First-principles data

Compound; Symmetry; System; Method; Remark; Result
orthorhombic Rh2Pt2Ca3Ge4; Immm; -; r2SCAN+SOC; -; electronic density of states near the Fermi level (within about 0.4 eV) 0.377 states/eV per atom
monoclinic Ni5Co3Ge8; Pm; indium-for-germanium substitution (site 2 of 8), 1/16 substitution; HSE12; -; electronic density of states near the Fermi level (within about 0.4 eV) 0.168 states/eV per atom
orthorhombic SnAgScS3 (010); Cmcm; 13.7 Å slab; r²SCAN; -; electron affinity χ 4.19 eV
tetragonal GaZn2Ag (110); P4/mmm; 7.2 Å slab; r²SCAN; -; work function Φ 4.40 eV
MnFe2Ni; P4mm; Cu substituting for Ni, 1 in 9; GGA-PBEsol; doubtful; "lattice parameter a 2.432 angstrom; lattice constant c 7.056 angstrom; average nearest-neighbor distance at the 12-coordinate dopant site 2.496 angstrom; atomic volume change ΔΩ/Ω0 0.426 %"
tetragonal Al5Pd; I4/mcm; zinc-for-palladium substitution, 1/8 substitution; GGA-PBEsol; -; electronic density of states near the Fermi level (within about 0.4 eV) 0.274 states/eV per atom
cubic PdRhV6; Pm-3; neutral carbon interstitial defect, 32-atom host supercell, chemical potentials taken from the elemental phases; r²SCAN; doubtful: two programs disagree under PBEsol; defect formation energy 1.12 eV
Sr2Au2Bi; Cmmm; (110) surface, 9.0 Å film; HSE06; doubtful: it includes the strain energy of another functional's geometry; γ_surf 0.79 J m⁻²
Fe2CoPt3; P4/mmm; Ni substituting for Co, 25% Ni; r²SCAN; -; "lattice parameter a 2.718 angstrom; lattice constant c 22.27 angstrom; average nearest-neighbor distance at the 12-coordinate dopant site 2.668 angstrom; atomic volume change ΔΩ/Ω0 0.033 %"
BeAg2SnS4; I-42m; -; PET-OMat-S (machine-learned potential); -; cell volume per atom 21.5 Å^3/atom
monoclinic BiIrP (010); P21/c; 9.4 Å slab; HSE06; -; theoretical energy band gap 0.00 eV
hexagonal Pb3Zr5O; P63/mcm; nitrogen-for-oxygen substitution, 1/4 substitution; GGA-PBEsol; -; "lattice parameter a 8.486 angstrom; lattice constant c 5.780 angstrom; average nearest-neighbor distance at the 6-coordinate dopant site 2.327 angstrom; atomic volume change ΔΩ/Ω0 0.175 %"